When ScInAlN3 (space group P3m1) is calculated with PBEsol, the mean electron effective mass is 0.60 m_e.
We ran vdW-DF-cx on rhombohedral HfLi$_2$O$_6$W (space group R3) (remark: doubtful) and found that its mean electron effective mass is 1.29 m_e.
When rhombohedral ordered In$_{0.2}$Al$_{0.8}$P$_{0.4}$As$_{0.6}$ (space group R3m) ([0001] axis strained uniaxially by +1%) is calculated with PBEsol, the mean electron effective mass is 0.33 m_e.
We ran PBE on an atomically thin sheet of ordered InTe$_{0.25}$Se$_{0.25}$S$_{0.5}$ (uniaxially strained in-plane by -1%, normal to a shortest lattice vector) and found that its mean electron effective mass is 0.21 m_e.
We ran PBEsol on ZnSnO3 (space group C2/m) and found that its mean electron effective mass is 0.23 m_e.
When orthorhombic Si$_2$N$_2$O (disilicon dinitride oxide) (space group Cmc2$_1$) ((001) biaxial strain, ε = +0.5%) is calculated with PBE+D3(BJ), the mean electron effective mass is 0.45 m_e.
We ran LAK on tetragonal NbO$_6$Pb$_2$Sc (space group P4/mmm) (remark: doubtful) and found that its mean electron effective mass is 0.47 m_e.
We ran LDA on AlInO3 (space group R3c) and found that its mean electron effective mass is 0.31 m_e.
When trigonal ordered KSnP$_{0.5}$Sb$_{0.5}$ (space group P3m1) is calculated with PBEsol (remark: doubtful: the gap is so narrow that the bands may be inverted), the mean electron effective mass is 0.52 m_e.
When orthorhombic K$_2$LiS$_4$V (space group Fddd) ((001) biaxial strain, ε = -1%) is calculated with PBEsol, the mean electron effective mass is 1.58 m_e.
We ran rSCAN on tetragonal ordered AlP$_{0.75}$As$_{0.25}$ (space group I$\bar{4}$2m) (biaxially strained by +1% in the (001) plane, cell otherwise fixed) and found that its mean electron effective mass is 0.31 m_e.
When orthorhombic CuF$_3$Li$_2$ (space group Immm) (external pressure of 4.5 GPa) is calculated with PBE+D3(BJ), the mean electron effective mass is 0.72 m_e.
When monoclinic ordered GeS$_{0.25}$Se$_{0.5}$Te$_{0.25}$ (space group Pm) is calculated with GLLB-SC, the mean electron effective mass is 0.29 m_e.
We ran PBE+D3 on LiI (space group P63mc) (-0.75% biaxial strain in the (0001) plane) and found that its mean electron effective mass is 0.34 m_e.
When cubic ordered PbHf$_{0.5}$Ti$_{0.5}$O$_3$ (space group Fm$\bar{3}$m) ([110] axis strained uniaxially by -2.4%) is calculated with PBEsol (remark: doubtful), the mean electron effective mass is 0.33 m_e.
We ran PBE on monoclinic ordered Mg$_{0.5}$Cd$_{0.5}$SnO$_3$ (space group Cm) ([100] axis strained uniaxially by -2%) and found that its mean electron effective mass is 0.23 m_e.
When KLi3H8N4 (space group I-4) (on the lattice of AgLi3H8N4) is calculated with vdW-DF-C09, the mean electron effective mass is 0.52 m_e.
When Ge3SiO8 (space group P2/m) is calculated with PW91, the mean electron effective mass is 0.29 m_e.
We ran TASK on trigonal ordered BeCdSe$_{1.5}$Te$_{0.5}$ (space group P3m1) and found that its mean electron effective mass is 0.22 m_e.
We ran PBEsol+D3(BJ) on orthorhombic CaI$_2$ (calcium diiodide) (space group Pnnm) and found that its mean electron effective mass is 0.61 m_e.
We ran PBE on rhombohedral BiLi$_2$NbO$_6$ (space group R$\bar{3}$) (biaxially strained by +1% in the (0001) plane, cell otherwise fixed) and found that its mean electron effective mass is 0.75 m_e.
When monoclinic MgZrO$_3$ (magnesium zirconium trioxide) (space group Cm) ((001) biaxial strain, ε = -1.2%) is calculated with PBE (remark: doubtful), the mean electron effective mass is 1.63 m_e.
When trigonal Al$_2$GaP$_3$ (space group P3m1) ((0001) biaxial strain, ε = -1.6%) is calculated with LDA, the mean electron effective mass is 0.33 m_e.
When HfZr2TiO8 (space group I-42m) (+1.5% uniaxial strain along [110]) is calculated with rev-vdW-DF2 (remark: doubtful), the mean electron effective mass is 2.87 m_e.